Computed values

According to r2SCAN+SOC, MgLaCuGa [F-43m] has a density of electronic states g(E) within roughly 0.4 eV on either side of the Fermi level of 0.406 states/eV per atom. At the r2SCAN+SOC level, a neutral Ca vacancy in CaCo2SiGe [I4mm] (25-atom cell, from the pure elements) shows a defect formation energy of 3.54 eV. According to PBEsol, Sr4RuFe3O12 [P4/mmm] has a largest on-site spin moment of 3.089 μ_B. At the HSEsol level, Mn_Ca in Ca2Ga2O5 [Ima2] (1 of 8 replaced) shows a calculated largest energy gap near the Fermi level of 3.505 eV, a calculated E_LUMO − E_HOMO of 3.505 eV, a total spin magnetic moment of the cell of 5 μ_B and a largest on-site spin moment of 4.385 μ_B. At the LDA level, the (1 0 1) surface of ordered Ba2.5Ca0.5Mg2 [P4/mmm] (thickness t = 16.7 Å) shows an electron work function of 1.47 eV. According to rev-vdW-DF2, neutral Va_S (site 3 of 3) in Hf4S3Se3Te2 [P1] (24-atom supercell, referenced to the pure elements) (remark: doubtful: it includes the strain energy of another functional's geometry) has a defect formation energy of 4.64 eV. At the PBEsol level, neutral Va_Zn (site 4 of 5) in CdZn5S6 [Cm] (24-site supercell) (remark: doubtful: the moment doesn't fit the electron count, so bands are partly filled on this k-mesh) shows a total spin magnetic moment of the cell of 0.873 μ_B and a largest on-site spin moment of 0.139 μ_B. According to r2SCAN, a neutral Al vacancy in Sc5AlN6 [Pmmm] (48-atom cell) (remark: doubtful) has a total spin magnetic moment of the cell of 0.359 μ_B and a largest on-site spin moment of 0.075 μ_B.